crystal	system	theory	remark	result
gas-phase dissociative ionization e⁻ + BH2(OEt) → BH2 + OEt⁺ (rearranged) + 2 e⁻	-	ωB97M-V//ωB97X-D3(BJ)	not checked against measurements	thermodynamic threshold energy at 0 K 12.27 eV
the intermediate in the aqueous cleavage of the Ga-As bond of Ga(OH)2(H2O)-AsH2 (a cluster model of GaAs) by OH⁻	3 further explicit waters, etchant at 1 mol/L, hydrolysis; at this point: with the bond broken and no new group other than water on the metal	B3LYP-D4/C-PCM	-	internuclear distance of the scissile Ga–As bond to the leaving group 4.159 Å
surface-bound OSiO on aluminum-terminated θ-CuAl<sub>2</sub>(001)	-	RPBE//rev-vdW-DF2	the same calculation in rev-vdW-DF2 missed its lab check; the surface itself rearranges	formation energy taking H<sub>2</sub>O(g), SiH<sub>4</sub>(g) and H<sub>2</sub>(g) as reference states -2.31 eV
Si dangling bond (Si_3≡Si•) with added Cl near the Al<sub>2</sub>O<sub>3</sub>/Si(001) interface	0.9 Å into the Si from interface 1, the upper (001) face of Si against Al2O3	HISS	one site in one model; one charge is only metastable; a lower structure may be missing; the passivant doesn't stay bonded at the defect; the defect moves or rebonds away from this site; the same calculation in HSE06 missed its lab check	-1/-2 CTL with respect to the VBM of Si 1.56 eV